* a-InGaZnO<sub>4</sub> (cooling rate 270 K/ps), Ga atom (bonded to 5 O; 2.98 Å from the defect) at an O vacancy (charge +2; the missing O was bonded to 1 In and 2 Ga; nearest metals Ga at 2.1 Å, In at 2.2 Å, Ga at 2.4 Å, Zn at 3.0 Å and Ga at 3.0 Å): r2SCAN (remark: such values missed their lab check; a learned potential made the glass; includes a lasting rearrangement of the glass) quadrupole coupling C_Q of ⁷¹Ga 6.5 MHz, field-gradient asymmetry η 0.83